With rev-vdW-DF2//r²SCAN+rVV10, we obtain for the reaction Hf* + PEt3(g) → Hf(PEt3)* at a top Hf atom (originally bonded to 6 F) on HfF4(100) (1.52 nm² cell) (remark: not checked against measurements) a reaction energy of ligand uptake of -1.72 eV.
Calculations on the gas-phase reaction ZrMe4 → ZrMe3 + Me with PBE0-D3(BJ) (remark: not checked against measurements) yield a bond-breaking enthalpy at 298 K of 304.8 kJ mol⁻¹ and a reaction entropy at 298 K and 1 bar of 156 J/(mol K).
With r²SCAN on r²SCAN+rVV10 geometries, we obtain for reacted MeSO3H (split into CH3O3S (on Si) and H (on O)) on dried a-SiO2 with strained, exposed Si atoms and 1.4 free OH groups per nm² (at a coverage of 0.69/nm²) (remark: one small patch, and a learned potential made the glass; the surface is metastable, as it has a lower form; other products may be lower) a vacuum-level shift upon adsorption (vs. the adsorbate-free surface) of -0.56 eV.
Calculations on the recoil ejection of Si(NH2) from the surface of Si(100)-(2×1), with one NH2 and one H on each dimer, and every NH2 on the same side of the row (single trajectory, recoil energy 8.5 eV, whole Si(NH2) group kicked along the outward surface normal, 3 Si–Si bonds to the surface, group's Si atom 2.25 Å below the topmost atom, 1.18 nm² cell, 0 K) with r²SCAN molecular dynamics yield a kinetic energy of Si(NH2) along the surface normal at t = 8.71 fs of 7.51 eV, a kinetic energy of Si(NH2) along the surface normal at t = 17.71 fs of 5.50 eV, a kinetic energy of Si(NH2) along the surface normal at t = 29.71 fs of 3.27 eV, a kinetic energy of Si(NH2) along the surface normal at t = 44.71 fs of 2.17 eV, a kinetic energy of Si(NH2) along the surface normal at t = 62.31 fs of 1.67 eV and a kinetic energy of Si(NH2) along the surface normal at t = 82.21 fs of 1.14 eV.
Calculations on the gas-phase reaction MoOCl4 + NH3 → MoOCl3(NH2) + HCl with PBE0-D3(BJ)//ωB97M-V (remark: not checked against measurements; the barrier from the reactants' complex may be much higher) yield an apparent enthalpy barrier of the single step at 298 K, relative to infinitely separated reactants of 56.2 kJ mol⁻¹.
With DFT-LDA, we obtain for a (100) superlattice of rutile TiO2 and HfO2 (5 and 1 cation planes in turn, stress-free, space group P2/m, the ideal rutile cell's axes) (remark: not checked against measurements; the rutile cell can't hold a distortion that may lower it; functionals disagree on whether it's polar; undoped rutile TiO2 comes out much too soft) an ionic polarisation using formal charges of 0.0 μC cm⁻².
With r²SCAN, we obtain for an In atom (bonded to 5 O; to 6 O without the defect; 2.85 Å from the defect) at an O vacancy holding one H (charge -1; as H on metal; the missing O was bonded to 3 In and 1 Zn; nearest metals Ga at 1.7 Å, In at 1.7 Å, In at 2.5 Å, In at 2.9 Å and Zn at 3.2 Å) in amorphous In-Ga-Zn-O (In:Ga:Zn = 4:1:1) (remark: such values missed their lab check, which had only other elements; a learned potential made the glass; metals trap two of the electrons, and in HSE06 such forms are almost never as stable as charge +1) a ¹¹⁵In NQCC (C_Q) of 284 MHz and a quadrupole asymmetry parameter η of 0.87.
With LAK + Boltzmann transport with a constant relaxation time, we obtain for Lu4Ni13C4 (space group Cmmm) (geometry optimized at the r²SCAN level, axis convention c < a < b) (remark: the same calculation in r2SCAN missed its lab check on Hall coefficients for a constant mean free path; a component's sign depends on the scattering that is assumed) an ordinary Hall coefficient for B ∥ a and ωcτ ≪ 1 at 295 K (RH < 0 for electrons) of 3.19 ×10⁻¹⁰ m³/C, a low-field ordinary Hall constant at 295 K for a field applied along the b direction (positive if hole-like) of 10.5 ×10⁻¹⁰ m³/C, a low-field ordinary Hall coefficient RH at 295 K for B ∥ c of 1.19 ×10⁻¹⁰ m³/C and an ordinary Hall coefficient R0 in the weak-field limit at 295 K, averaged over directions (negative for electron-like carriers) of 4.96 ×10⁻¹⁰ m³/C.